When an O atom (bonded to 1 Ga and 2 Zn at 1.86 to 1.96 Å) in a-InGaZnO4 (low density, 5.24 g/cc) (pristine structure from quench run 3) is calculated with LAK on r2SCAN geometries (remark: such values missed their lab check; a learned potential made the glass), the C_Q (e²qQ/h) of ¹⁷O is 4.15 MHz.